crystal  system  functional  remark  areal density of Nb(film)–O(electrode) contacts [per nm²]  length of the shortest contact between niobium in the film and oxygen in the electrode [Å]  interatomic distance averaged over Nb(film)···O(electrode) contacts [Å]  areal density of O(film)–Sr(electrode) contacts [per nm²]  length of the shortest contact between oxygen in the film and strontium in the electrode [Å]  interatomic distance averaged over O(film)···Sr(electrode) contacts [Å]
tetragonal-phase (P4mm) PbTiO3(001) with SrO-terminated SrRuO3(001) top and bottom contacts shorted together  17 cation planes thick, ending in TiO2, cubic perovskite SrRuO3 strained to fit the film, abrupt single-domain model, with Nb in place of all the outermost cations at its top interface, polarized away from the top interface, at the interface that the polarization points away from  r2SCAN+rVV10  not checked against measurements  6.6  2.04  2.04  26.6  2.82  2.82